First-principles data

Crystal; Space group; Theory; Remark; Energy of mixing from NiCu and NiMn in the Pmmn structure [meV/atom]
Ni4MnCu3; Fmm2; DFT (LDA); doubtful: it includes the strain energy of another functional's geometry; 56.58